First-principles data

Within r²SCAN on r²SCAN+rVV10 geometries, a Cl atom (bonded to Si, and to Rh of the surface; one of 3 alike) of intact adsorbed SiHCl3 on bare Rh(111) (coverage 1.01 per nm²) (remark: at best metastable, as a reacted form is lower) is found to have a Bader charge of Cl (ground state) of -0.73 e, a Bader charge of Cl (with the core hole, counting its charge) of -0.10 e and an adsorbate's gain of Bader electrons with the core hole (which overstates the charge transfer) of 0.44.
Within r²SCAN, an interstitial chlorine atom in Ni3Si (Pm-3m) (other low-energy configuration (not the ground-state site), Cl next to 6 Ni, Ni host atoms pushed off lattice sites, d = 1.15 Å to nearest ideal Ni site) is found to have a Bader charge of Cl of -0.61 e and a Bader volume of Cl of 11.9 Å³.
Within r²SCAN on r²SCAN+rVV10 geometries, a Cl atom (in Cl4Ta; bonded to Ta, and to Zn of the surface; one of 2 alike) of reacted TaCl5 (split into Cl4Ta (on F, O and Zn) and Cl (on Zn)) on fluorinated wurtzite ZnO(10-10) with 11.9 F per nm² (adsorbed at a surface density of 0.75 × 10¹⁴ per cm²) (remark: the surface is metastable, as it has a lower form; other products may be lower) is found to have a Bader charge of Cl (ground state) of -0.57 e, a Bader charge of Cl (with the core hole, counting its charge) of 0.09 e, an adsorbate's gain of Bader electrons with the core hole (which overstates the charge transfer) of 0.33 and a range of the initial-state Cl 2p3/2 shifts over the like atoms (highest less lowest) of 0.27 eV.
A Cl atom (bonded to Al, and to Al of the surface; Cl-Al 2.28 Å, Cl-surface Al 2.29 Å) of intact adsorbed AlCl3 on clean amorphous Al2O3 surface (adsorbed at a surface density of 0.90 × 10¹⁴ per cm²) was studied in r²SCAN on r²SCAN+rVV10 geometries (remark: one small patch, and a learned potential made the glass; partly dissociated, with a bond stretched by over 18%; a bond of the surface opens), where its Bader charge of Cl (ground state) equals -0.82 e, its Bader charge of Cl (with the core hole, counting its charge) equals -0.02 e and its adsorbate's gain of Bader electrons with the core hole (which overstates the charge transfer) equals 0.15.
Within r²SCAN on r²SCAN+rVV10 geometries, a Cl atom (bonded to Mo; Cl-Mo 2.28 Å) of intact adsorbed MoO2Cl2 on bare InP(110) (coverage 0.68 per nm²) (remark: less sure, as electrons probably drifted into a level that the hole pulls down) is found to have a Bader charge of Cl (with the core hole, counting its charge) of 0.11 e and an adsorbate's gain of Bader electrons with the core hole (which overstates the charge transfer) of 0.47.
an extra Cl atom in amorphous Ru80P20 (in one cell, at the highest saddle of the easiest endless path, with nearby atoms Ru 2.20, Ru 2.24, Ru 2.24, Ru 2.27, Ru 2.29, Ru 2.74 Å away) was studied in r²SCAN (remark: a learned potential made the glass), where its Bader charge of Cl equals -0.58 e, its rough partial volume of Cl equals 19.2 Å³ and its largest displacement of a host atom (one of Ru) equals 0.67 Å.
Within r²SCAN on r²SCAN+rVV10 geometries, a Cl atom (in AlCl2; bonded to Al) of the adsorbed product of the step O-H* + AlCl3 → O-AlCl2* + HCl on hydroxylated monoclinic ZrO2(001), with 7.5 bridging OH per nm² (coverage 0.93 per nm²) (remark: the product may have lower forms) is found to have a Bader charge of Cl (ground state) of -0.82 e, a Bader charge of Cl (with the core hole, counting its charge) of 0.03 e and an adsorbate's gain of Bader electrons with the core hole (which overstates the charge transfer) of 0.14.
Within r²SCAN on r²SCAN+rVV10 geometries, a Cl atom (bonded to Si of the surface) of the adsorbed product of the step SiCl3* → SiCl2* + Cl* (earlier: Si2Cl6 dissociates at its bond to SiCl3; SiCl3 = trichlorosilyl) on clean (0001) surface of β-Si3N4 (adsorbed at a surface density of 0.67 × 10¹⁴ per cm²) (remark: the surface is metastable, as it has a lower form; the product may have lower forms) is found to have a Bader charge of Cl (ground state) of -0.77 e, a Bader charge of Cl (with the core hole, counting its charge) of 0.00 e and an adsorbate's gain of Bader electrons with the core hole (which overstates the charge transfer) of 0.16.
A Cl atom (bonded to Ti of the surface) of reacted MoO2Cl2 (split into ClMoO2 (on O and Ti) and Cl (on Ti)) on bare rutile TiO2(110) (coverage 0.87 per nm²) was studied in r²SCAN on r²SCAN+rVV10 geometries (remark: other products may be lower), where its Bader charge of Cl (ground state) equals -0.53 e, its Bader charge of Cl (with the core hole, counting its charge) equals 0.10 e and its adsorbate's gain of Bader electrons with the core hole (which overstates the charge transfer) equals 0.31.
Within r²SCAN on r²SCAN+rVV10 geometries, a Cl atom (bonded to Si, and to Hf of the surface) of intact adsorbed Si2Cl6 on amorphous HfO2 with 6.7 OH per nm² (coverage 0.84 per nm²) (remark: one small patch, and a learned potential made the glass; at best metastable, as a reacted form is lower) is found to have a Bader charge of Cl (ground state) of -0.72 e, a Bader charge of Cl (with the core hole, counting its charge) of -0.01 e and an adsorbate's gain of Bader electrons with the core hole (which overstates the charge transfer) of 0.16.
A Cl atom (bonded to Mo; accepting an H bond from O; Cl-Mo 2.36 Å) of intact adsorbed MoO2Cl2 on amorphous Ta2O5 with a surface OH density of 4.7 nm⁻² (adsorbed at a surface density of 0.79 × 10¹⁴ per cm²) was studied in r²SCAN on r²SCAN+rVV10 geometries (remark: one small patch, and a learned potential made the glass; the surface is metastable, as it has a lower form), where its Bader charge of Cl (ground state) equals -0.54 e, its Bader charge of Cl (with the core hole, counting its charge) equals 0.09 e and its adsorbate's gain of Bader electrons with the core hole (which overstates the charge transfer) equals 0.23.
A Cl atom (bonded to Mo; Cl-Mo 2.31 Å) of intact adsorbed MoO2Cl2 on AlN(10-10) with one NH2 adsorbed at each top-layer Al site and one H at each top-layer N site (adsorbed at a surface density of 1.08 × 10¹⁴ per cm²) was studied in r²SCAN on r²SCAN+rVV10 geometries, where its Bader charge of Cl (ground state) equals -0.53 e, its Bader charge of Cl (with the core hole, counting its charge) equals 0.11 e and its adsorbate's gain of Bader electrons with the core hole (which overstates the charge transfer) equals 0.22.
Within r²SCAN on r²SCAN+rVV10 geometries, a Cl atom (bonded to Mo; Cl-Mo 2.25 Å; one of 2 alike) of intact adsorbed MoOCl4 on Si(100)-(2×1), with one H on each dimer atom (coverage 0.85 per nm²) (remark: partly dissociated, with a bond stretched by over 18%; at best metastable, as a reacted form is lower; a bond of the surface opens; less sure, as electrons probably drifted into a level that the hole pulls down) is found to have a Bader charge of Cl (with the core hole, counting its charge) of 0.11 e and an adsorbate's gain of Bader electrons with the core hole (which overstates the charge transfer) of 0.19.
Within r²SCAN, chlorine hopping between interstitial positions in CoSi (P2_13) (at the energy maximum along the 3D migration pathway, 2 Co and 3 Si around Cl, host Co pushed off regular sites) is found to have a Bader charge of Cl of -1.02 e and a Bader volume of Cl of 13.1 Å³.
Within r²SCAN, Cl migration by the interstitial mechanism in MoSi2 (I4/mmm) (on the way Cl takes a site of Si and pushes that atom out, at the highest saddle for diffusion in three dimensions, Cl next to 4 Si and 2 Mo, host Si displaced off the lattice sites) is found to have a Bader charge of Cl of -1.15 e and a Bader volume of Cl of 14.8 Å³.
A Cl atom (bonded to Ge) of intact adsorbed GeCl4 on clean Ir(111) surface (adsorbed at a surface density of 0.98 × 10¹⁴ per cm²) was studied in r²SCAN on r²SCAN+rVV10 geometries (remark: partly dissociated, with a bond stretched by over 18%; at best metastable, as a reacted form is lower), where its Bader charge of Cl (ground state) equals -0.47 e.
A Cl atom (bonded to Al; Cl-Al 2.18 Å) of intact adsorbed Al2Cl6 on bare Cu(111) (coverage 1.14 per nm²) was studied in r²SCAN on r²SCAN+rVV10 geometries (remark: partly dissociated, with a bond stretched by over 18%; at best metastable, as a reacted form is lower), where its Bader charge of Cl (ground state) equals -0.76 e, its Bader charge of Cl (with the core hole, counting its charge) equals -0.07 e and its adsorbate's gain of Bader electrons with the core hole (which overstates the charge transfer) equals 0.59.
A Cl atom (in Cl3Si; bonded to Si; one of 3 alike) of the adsorbed product of the step O-H* + SiCl4 → O-SiCl3* + HCl on (OH + H)/Ge(100)-(2×1) (one pair per dimer, all OH on one side of the row) (adsorbed at a surface density of 0.78 × 10¹⁴ per cm²) was studied in r²SCAN on r²SCAN+rVV10 geometries (remark: the product may have lower forms), where its Bader charge of Cl (ground state) equals -0.76 e, its Bader charge of Cl (with the core hole, counting its charge) equals 0.00 e, its adsorbate's gain of Bader electrons with the core hole (which overstates the charge transfer) equals 0.14 and its range of the initial-state Cl 2p3/2 shifts over the like atoms (highest less lowest) equals 0.22 eV.
A Cl atom (in Cl4W; bonded to W, and to Ni of the surface; Cl-W 2.35 Å, Cl-surface Ni 2.43 Å) of reacted WCl5 (split into Cl4W (on Ni and Si) and Cl (on Si)) on NiSi(010) (clean surface, Pnma indexing, b = shortest axis) (adsorbed at a surface density of 0.89 × 10¹⁴ per cm²) was studied in r²SCAN on r²SCAN+rVV10 geometries (remark: the thin slab distorts; the surface is metastable, as it has a lower form; other products may be lower), where its Bader charge of Cl (ground state) equals -0.54 e, its Bader charge of Cl (with the core hole, counting its charge) equals -0.02 e and its adsorbate's gain of Bader electrons with the core hole (which overstates the charge transfer) equals 0.68.
Within r²SCAN on r²SCAN+rVV10 geometries, a Cl atom (bonded to P; one of 3 alike) of intact adsorbed PCl3 on uncovered (111) face of CoSi2 with a terminal silicon–cobalt–silicon trilayer (adsorbed at a surface density of 0.91 × 10¹⁴ per cm²) (remark: at best metastable, as a reacted form is lower) is found to have a Bader charge of Cl (ground state) of -0.54 e, a Bader charge of Cl (with the core hole, counting its charge) of 0.02 e and an adsorbate's gain of Bader electrons with the core hole (which overstates the charge transfer) of 0.67.
Within r²SCAN on r²SCAN+rVV10 geometries, a Cl atom (bonded to Ta; Cl-Ta 2.31 Å; one of 3 alike) of intact adsorbed TaCl5 on clean, dimerized Si0.5Ge0.5(100) with p(2x2) dimer buckling (adsorbed at a surface density of 0.82 × 10¹⁴ per cm²) (remark: one random arrangement of the alloy; partly dissociated, with a bond stretched by over 18%; less sure, as electrons probably drifted into a level that the hole pulls down) is found to have a Bader charge of Cl (with the core hole, counting its charge) of 0.05 e and an adsorbate's gain of Bader electrons with the core hole (which overstates the charge transfer) of 0.31.
A Cl atom (in C2H6ClSi; bonded to Si) of reacted SiMe3Cl (split into C2H6ClSi (on C) and CH3 (on C)) on bare diamond(100), with symmetric dimers (2×1) (adsorbed at a surface density of 0.99 × 10¹⁴ per cm²) was studied in r²SCAN on r²SCAN+rVV10 geometries (remark: other products may be lower), where its Bader charge of Cl (ground state) equals -0.75 e, its Bader charge of Cl (with the core hole, counting its charge) equals -0.01 e and its adsorbate's gain of Bader electrons with the core hole (which overstates the charge transfer) equals 0.19.